Nb1 Ta2 Te6 in C2/m by r2SCAN+rVV10 → reflectance trough wavelength 400 nm, reflectance R(λ_dip) 35 %